Simulation summary

ZrOHCl (Pmm2, no. 25), biaxial ε_∥ = +0.8%, (001) plane by SCAN => calculated electronic band gap 0.00 eV
TiTaNbC3 (I4mm), +1.6% biaxial strain in the (001) plane by RPBE => near-Fermi-level density of states (DOS, window half-width ≈ 0.2 eV) 0.347 states/eV per atom, strain energy 10.66 meV/atom, average of the two in-plane principal stresses (tension taken as positive) 9.921 GPa
Fe2Pt3Ni3 (P4mm, no. 99) by PW91 => magnetization M 1.13 Bohr magnetons per atom
ordered Sc0.5In0.5N (P3m1, no. 156), biaxial ε_∥ = -3%, (0001) plane by DFT-PBEsol => perpendicular strain ε_⊥ along the (0001) normal 3.573 %
Si3GeSn2 (Cm), -2.25% uniaxial strain along [001] by DFT-PBEsol => strain energy 4.257 meV/atom, axial stress under uniaxial loading (tensile positive) -2.364 GPa
In2GaAlO6 (P-6m2, no. 187), biaxial ε_∥ = -0.75%, (0001) plane by DFT-PBEsol => calculated electronic band gap 1.91 eV
KMgSb (P4/nmm, no. 129), biaxial ε_∥ = -4.5%, (001) plane by DFT-PBEsol (remark: doubtful) => hole eff. mass (directional harmonic avg.) 0.456 m₀
ordered Ga0.5Al0.5N (P3m1, no. 156), biaxial ε_∥ = -1%, (11-20) plane by SevenNet-0 (machine-learned potential) => strain energy 2.404 meV/atom, average of the two in-plane principal stresses (tension taken as positive) -3.452 GPa
Ba2NiAlF9 (P2_1, no. 4) by PBE+U => ΔH_f -3.71 eV/atom
In2AlAs3 (I-4m2, no. 119) by MS2 => calculated minimum vertical band gap 0.728 eV
Pb3TiZr2O9 (Cmmm, no. 65), P = 3 GPa by r2SCAN+rVV10 (remark: doubtful) => conduction-band effective mass 0.76 m₀
SnPb3C2Ge2 (Pmm2, no. 25) by MACE-MPA-0 (machine-learned potential) => ΔH_f 0.79 eV/atom